Compound, Space group, Theory, Conduction-band effective mass [m₀]
SnAuAgLi2S4, "I222, #23", mBJ, 0.43